{"formula": "luzonite Ga3AlAs4", "sg": "P-43m", "case": "interstitial Mo, an ordered alloy", "xc": "r2SCAN", "remark": "the spin is unsure; a lower state may be missing", "unpaired electrons (charge +2)": 2, "unpaired electrons (charge +1)": 1, "unpaired electrons (charge 0)": 0.0, "local moment on the Mo atom (charge +2, in its PAW sphere) [μB]": 1.42, "local moment on the Mo atom (charge +1, in its PAW sphere) [μB]": 0.72}
{"formula": "p(2×2)-O/Pt(111) (0.25 ML, fcc hollow)", "case": "C atom (in C10H9Ru; bonded to 2 C and Ru, and to Pt of the surface) of the adsorbed product of the step RuCp2 → C10H9Ru* + H* (RuCp2 dissociates at a C-H bond of a ring), at a coverage of 0.94/nm²", "xc": "PBEsol ΔSCF on r²SCAN+rVV10 geometries", "remark": "its lab check passed, but had no case like this; the program warned about the relaxation's electronic state; the product may have lower forms", "core-level C 1s binding energy (from the Fermi level, calibrated to one measured line) [eV]": 284.49}